{"formula": "ilmenite-type CaO3Sn", "case": "neutral oxygen vacancy", "xc": "r2SCAN", "change in net magnetic moment per vacancy [Bohr magnetons]": 0.00}
{"formula": "B11Ba4FO20", "sg": "No. 36", "case": "neutral oxygen vacancy", "xc": "r2SCAN", "change in net magnetic moment per vacancy [Bohr magnetons]": 0.00}
{"formula": "CsPdSe", "sg": "No. 12", "case": "neutral selenium vacancy", "xc": "r2SCAN", "change in net magnetic moment per vacancy [Bohr magnetons]": 0.00}
{"formula": "Mo3(P2O7)2", "sg": "P-1", "case": "neutral Mo vacancy", "xc": "r2SCAN+U", "change in net magnetic moment per vacancy [Bohr magnetons]": 6}
{"formula": "Al2HfO5", "sg": "No. 63", "case": "neutral oxygen vacancy", "xc": "HSE06", "change in net magnetic moment per vacancy [Bohr magnetons]": 0.00}
{"formula": "Mn2NSc", "sg": "No. 129", "case": "neutral nitrogen vacancy", "xc": "r2SCAN", "change in net magnetic moment per vacancy [Bohr magnetons]": 0.53}
{"formula": "BaPdPt2", "sg": "No. 166", "case": "neutral palladium vacancy", "xc": "PBEsol", "change in net magnetic moment per vacancy [Bohr magnetons]": 0.00}
{"formula": "O12SbW2Y3", "sg": "No. 3", "case": "neutral tungsten vacancy", "xc": "r2SCAN", "change in net magnetic moment per vacancy [Bohr magnetons]": 0.00}
{"formula": "CdScHf2N2", "sg": "P63/mmc", "case": "neutral N vacancy", "xc": "r2SCAN", "change in net magnetic moment per vacancy [Bohr magnetons]": 0.00}
{"formula": "BeGaAlO4", "sg": "Pnma", "case": "neutral O vacancy", "xc": "r2SCAN", "change in net magnetic moment per vacancy [Bohr magnetons]": 0.00}
{"formula": "Gd5Rh11", "sg": "No. 216", "case": "neutral rhodium vacancy", "xc": "r2SCAN", "change in net magnetic moment per vacancy [Bohr magnetons]": 0.77}
{"formula": "Ca3Hf4N8Na", "sg": "No. 166", "case": "neutral nitrogen vacancy", "xc": "r2SCAN", "change in net magnetic moment per vacancy [Bohr magnetons]": 0.00}
{"formula": "ordered K0.5Na0.5C", "sg": "No. 62", "case": "neutral potassium vacancy", "xc": "r2SCAN", "change in net magnetic moment per vacancy [Bohr magnetons]": 0.57}
{"formula": "InPtZr", "sg": "No. 216", "case": "neutral indium vacancy", "xc": "r2SCAN", "change in net magnetic moment per vacancy [Bohr magnetons]": -4.29}
{"formula": "Fe4Ni3Pt2", "sg": "No. 139", "case": "neutral nickel vacancy", "xc": "r2SCAN", "change in net magnetic moment per vacancy [Bohr magnetons]": -0.09}
{"formula": "Mg3CdTe4", "sg": "I-42m", "case": "neutral Cd vacancy", "xc": "r2SCAN+rVV10", "change in net magnetic moment per vacancy [Bohr magnetons]": 2}
{"formula": "C4Hf7N5Ta2", "sg": "No. 225", "case": "neutral nitrogen vacancy", "xc": "r2SCAN", "change in net magnetic moment per vacancy [Bohr magnetons]": 0.00}
{"formula": "BiNa12Nb3O16", "sg": "No. 160", "case": "neutral oxygen vacancy", "xc": "r2SCAN", "change in net magnetic moment per vacancy [Bohr magnetons]": 0.00}
{"formula": "Ho2N2Yb", "sg": "No. 164", "case": "neutral nitrogen vacancy", "xc": "r2SCAN+D4", "remark": "4f moments left out", "change in net magnetic moment per vacancy [Bohr magnetons]": 0.02}
{"formula": "Ge2RaSeSi2Sr2", "sg": "No. 108", "case": "neutral selenium vacancy", "xc": "r2SCAN+rVV10", "change in net magnetic moment per vacancy [Bohr magnetons]": 0.00}
{"formula": "GaHfRh2", "sg": "No. 139", "case": "neutral gallium vacancy", "xc": "r2SCAN", "change in net magnetic moment per vacancy [Bohr magnetons]": 0.00}
{"formula": "I-Cu2S4W", "sg": "No. 121", "case": "neutral copper vacancy", "xc": "r2SCAN", "change in net magnetic moment per vacancy [Bohr magnetons]": 0.00}
{"formula": "Ba3Ir4KO24Sr4Ta4", "sg": "No. 111", "case": "neutral oxygen vacancy", "xc": "r2SCAN", "change in net magnetic moment per vacancy [Bohr magnetons]": 1.11}
{"formula": "CsBa7Ir12O36(O2)", "sg": "R3", "case": "neutral O vacancy", "xc": "r2SCAN", "change in net magnetic moment per vacancy [Bohr magnetons]": 0.10}